DFT results

Compound, Symmetry, System, Functional, Remark, Result
α-aluminum(III) oxide, "R-3c, no. 167", "N-on-O substitution next to a Cu interstitial defect, charge +1, spin 1/2, about C1 symmetry, nucleus: Cu with 1 N at 1.90 Å, 5 O at 1.96 to 2.05 Å and 2 Al at 2.22 to 2.25 Å, part of the defect and with the most spin", r²SCAN on HSE06 geometries, "transition-metal guests' couplings missed their lab check; much of the isotropic part may be the PAW potential's error; the orbital term is left out, and may be large", isotropic ⁶³Cu HFCC -20.2 MHz
H at an interstitial site in amorphous Ga-Sn oxide (Ga:Sn = 1:1 at. ratio), -, averaged across sites, HISS, a learned potential made the glass; not checked against measurements, conduction band minimum minus the (+1/-1) transition level (hydride centers only at charge -1) -0.66 eV
Mo((CH3)3CN)2Cl2 adsorbed on Mo(110) precovered with 9.1 NH per nm², -, surface cell area 1.75 nm², r²SCAN+rVV10//rev-vdW-DF2, "the same calculation in rev-vdW-DF2 missed its lab check on clean surfaces; the layer rearranges into a higher form than its reference, and a lower one may exist; the layer has a lower arrangement that the search missed", chemisorption or physisorption energy (negative if bound) -4.07 eV
4H-carborundum, -, "Cl-on-C substitution next to a Sc-on-Si substitution, 4H polytype, charge +2, on the C site with 4 Si at 1.89 Å and the Si site with 4 C at 1.88 to 1.89 Å, atom: Cl with 3 Si at 2.28 Å and 1 Sc at 2.49 Å, part of the defect", r²SCAN ΔSCF, "such values missed their lab check, which had only other elements", "Cl 2p XPS chemical shift vs. Cl on the C site (q = +3) -0.41 eV; initial-state component of the Cl 2p XPS chemical shift, referenced to chlorine substituting for carbon in the +3 charge state -0.50 eV; core-hole screening contribution to the Cl 2p binding-energy shift with respect to substitutional Cl_C with charge +3 0.09 eV"
"(111) crystal plane of beta-phase PbF2, as a surface", -, "ligand transfer F* + SiCl2(CH3)2 → Cl* + SiFCl(CH3)2, which hands Cl to a top Pb atom (originally bonded to 7 F), 1.35 nm² surface cell", transition-state theory on RPBE//r²SCAN+rVV10, r2SCAN+rVV10 missed its lab check on barriers; a barrierless path may exist; a lower path may exist, "base-10 logarithm of the forward rate per unoccupied site in s⁻¹, from the gas at 1 Torr, 150 °C -12.4; base-10 logarithm of the forward rate per unoccupied site in s⁻¹, from the gas at 1 Torr, 250 °C -9.9; base-10 logarithm of the forward rate per unoccupied site in s⁻¹, from the gas at 1 Torr, 350 °C -8.2"
"aqueous conversion of [Y(NH2O)(H2O)6]²⁺ (distorted dodecahedral, singlet, ligand bound by 1 O on N and 1 amine N) to [Y(NH2OH)(OH)(H2O)6]²⁺ (dodecahedral, singlet, ligand bound by 1 O on N, protonated at amine N)", -, "balanced by liquid water; ligand, in any protonation state: hydroxylamine", ωB97M-V/SMD//B3LYP-D4 with no outer waters, not checked against measurements, ΔG⦵ at 25 °C 7.4 kJ mol⁻¹
wurtzite AlN with Ca on 16.7% of the cation sites and Si on 16.7% of the cation sites, -, "(0001) film at -2% biaxial strain, one quasi-random Al32Ca8Si8N48 cell, lowest unconstrained path found for polarization reversal in 48 formula units", r²SCAN+rVV10, not checked against measurements, "transition-state energy for polarization switching, relative to the initial polar state 67.0 meV per formula unit"
zinc-blende ZnSe, F-43m, "As on Se's site, charge -1, no free-carrier scattering, 1e20 defects/cm³", r²SCAN + T-matrix and Boltzmann transport, this method missed its lab check on dopants that give free carriers; the defect's scattering is probably a little low; the change in the bonds probably reaches beyond the atoms calculated, phonon heat conductivity at a temperature of 200 K 26.9 W m⁻¹ K⁻¹; phonon heat conductivity at a temperature of 400 K 12.4 W m⁻¹ K⁻¹; phonon heat conductivity at a temperature of 600 K 7.68 W m⁻¹ K⁻¹